DFT results

Q: What does vdW-DF-cx give for ZnTlGaO4 in R3m (-2% uniaxial strain along [11-20])?
A: The calculated electronic band gap is 0.33 eV.